1. K₂Na₂OSe [P4mm, no. 99]: hybrid DFT (HSE06) calculated energy gap 2.80 eV
2. TiNb3Ru [R3m]: hybrid DFT (HSE06) formation energy -0.24 eV per atom
3. HfZr₃W₄N₄ [I4mm, no. 107]: MACE-MPA-0 (machine-learned potential) (remark: without LO-TO splitting) highest-frequency Γ mode without LO–TO splitting 523 cm^-1
4. CdMnTe₂ [Pmm2, no. 25]: r2SCAN+rVV10 (remark: not the ground state) formation energy -0.52 eV per atom